Ta2O5 (Cmmm), (010) surface, 19.5 Å film by PW91 → conduction band minimum below the vacuum level 4.7 eV; vs experimental value: Ta2O5 (phase not stated): electron affinity 3.3 eV
SnSi5 (I-4m2), (100) surface, 7.9 Å film, hydrogen-capped by rSCAN (remark: doubtful: it includes the strain energy of another functional's geometry) → surface energy referenced to the bulk and molecular H2 0.126 J/m²
SnSrP (P4/nmm, No. 129), neutral Sr vacancy, pure-element reservoirs, 24-atom supercell by PBEsol → formation energy E_f 4.4 eV
Nb2LiNaO6 (R3, No. 146), Ti atom occupying a Nb lattice site (site 1 of 2), Ti doping level: 12.5% by PBE → total spin magnetic moment of the cell 0.987 Bohr magnetons, largest single-site spin moment (m_max) 0.090 Bohr magnetons
In2TeS, two-dimensional crystal by r²SCAN (remark: doubtful) → conduction band minimum below the vacuum level 3.9 eV
Sc2CN (P4/mmm, No. 123), (110) face, 6.9 Å thick film by PBE → work function Φ 4.1 eV
NiSi2 (I4/mcm), (100) surface, 11.0 Å film by PBE → density of states within about 0.2 eV of the Fermi energy 0.313 states/eV per atom
ZnGeN2 (R3m, No. 160), (11-20) face, 6.4 Å thick film by PBE+D3 (remark: doubtful: it includes the strain energy of another functional's geometry) → surface energy γ 1.6 J/m²
ferroelectric LiNbO3 (R3c), neutral Li vacancy, 40-atom cell by PBEsol → total spin magnetic moment of the cell 0.999 Bohr magnetons, largest single-site spin moment (m_max) 0.092 Bohr magnetons
Ta3NbO10 (Pm) by r2SCAN+D3(BJ) (remark: doubtful: it includes the strain energy of another functional's geometry) → alloy formation enthalpy from the Pmmn parent compounds Ta2O5 and Nb2O5 1.160 meV atom⁻¹
Ga2NAs (P3m1, No. 156), (11-20) face, 7.1 Å thick film by PET-MAD-S 1.6 (machine-learned potential) → surface energy γ 0.1 J/m²
CSi3 (P3m1, No. 156), (11-20) face, 6.8 Å thick film by optB88-vdW → surface energy γ 0.9 J/m²